Calculated properties

r²SCAN+rVV10 predicts that tausonite (strontium titanate) (remark: the highest of several) has a longitudinal-optical (LO) phonon frequency at the Brillouin zone center of 785 cm^-1.